Simulation summary

Within PBEsol ΔSCF on HSE06+D3(BJ) geometries, a Hf atom (bonded to 1 F at 1.91 Å and 7 O at 2.06 to 2.66 Å; bonded to the added F; 2.7 Å into the amorphous HfO2 from the interface) at an O dangling bond (backed by one Hf) with F in place of the O (charge 0; 1.3 Å into the amorphous HfO2 from the interface) in a stack of HfO₂ (amorphous) on WSe₂ (monolayer) (remark: atoms' shifts narrowly missed their lab check; one small model of the interface; the frozen core made Hf's shifts 21% too large in test molecules) is found to have a core-level Hf 4f binding-energy shift (relative to the mean line inside the amorphous HfO2 without the defect) of 0.12 eV, an initial-state part of the Hf 4f shift (relative to the mean line inside the amorphous HfO2 without the defect) of 0.06 eV and a final-state (screening) part of the Hf 4f shift (relative to the mean line inside the amorphous HfO2 without the defect) of 0.06 eV.
host-network oxygen near the interface of a-InGaZnO₄ covered by a-HfO₂ (2.7 Å into the amorphous InGaZnO4 from interface 1, total charge +1, reaction: O-H → H on another O, sought towards the channel's middle) was studied in r2SCAN meta-GGA (remark: one path at one site in one model; may include a change elsewhere in the stack; not checked against measurements), where its forward barrier equals 0.79 eV, its reverse barrier equals 0.34 eV and its reaction energy (final less initial state) equals 0.44 eV.